First-principles data

SrLa2TiO6 (strontium lanthanum titanium oxide) [C2/m]; r2SCAN+D3(BJ)-ATM; energy of formation -3.5 eV per atom
intermetallic PtNiAgAl3 [P4mm]; MACE-MPA-0 (machine-learned potential) (remark: doubtful: it relaxed to a cell whose proportions differ from the given one's by over 8%); energy of formation -0.5 eV per atom
MgY2SnO6 (magnesium yttrium tin oxide) [R-3]; r2SCAN+D3(BJ); energy of formation -3.1 eV per atom
Ta2S5 (tantalum sulfide) [Cmmm]; DFT (r2SCAN); energy of formation -0.8 eV per atom
CsOsF6 (cesium osmium fluoride) [R-3m]; TM; energy of formation -2.2 eV per atom
NbAgNi4 [F-43m]; DFT (LDA); energy of formation -0.2 eV per atom
Al2NP [P3m1]; DFT (r2SCAN); energy of formation -0.8 eV per atom
Bi2AsN [P4/mmm]; hybrid DFT (HSE06); energy of formation 0.9 eV per atom
AsLa2P4Sc3 [Imm2]; SevenNet-l3i5 (machine-learned potential); energy of formation -1.4 eV per atom
MgTa2C (magnesium tantalum carbide) [R3m]; RPA@r2SCAN; energy of formation -0.3 eV per atom
VNbC2 [I41/amd]; DFT-PBEsol; energy of formation -0.5 eV per atom
O8PbSiSn2 [C2/m]; DFT-PBEsol; energy of formation -1.7 eV per atom